Computed values

We ran r2SCAN+rVV10 on a top Al atom (originally bonded to 4 F and 2 O) carrying 2 py (py = pyridine) on AlOF in the amorphous phase (for a reconstructed variant of the surface, lateral cell area 1.39 nm²) (remark: a state may be metastable; crowded by its periodic images; one site of one small amorphous model) and found that its Bader charge of the Al atom is 2.58 e, its overall QTAIM (Bader) charge of the ligands is 0.12 e, its outward shift of the Al atom is 2.09 Å, its minimum bond length of the Al atom to the surface is 1.79 Å and its number of bonds anchoring the aluminum atom to the surface that remain is 2.
When a top Al atom (originally bonded to 3 N and 3 F) carrying 1 hfac (the surface has 1 F fewer) on AlN(0001), with three F for every four top Al atoms (1.33 nm² supercell) is calculated with r2SCAN+rVV10 (remark: the polar slab has an unscreened field), the Bader charge of the Al atom is 2.53 e, the overall QTAIM (Bader) charge of the ligands is -0.87 e, the outward shift of the Al atom is -0.20 Å, the minimum bond length of the Al atom to the surface is 1.87 Å and the number of bonds anchoring the aluminum atom to the surface that remain is 3.
When Al substituting for W in an amorphous SiO<sub>2</sub> capacitor with W(110) electrodes and 1.8 additional O atoms per nm² (at interface 1 in the electrode's terminating plane, bound to 2 O + 8 W, defect density 8.8×10¹³ per cm²) is calculated with PBEsol (remark: one site in one model), the Bader charge of the Al atom is 1.49 e.
When the Al<sub>i</sub> defect in 4H-SiC is calculated with r2SCAN, the net atomic charge of Al from Bader analysis, defect charge state +3 is 2.48 e and the net atomic charge of Al from Bader analysis, defect charge state +1 is 2.46 e.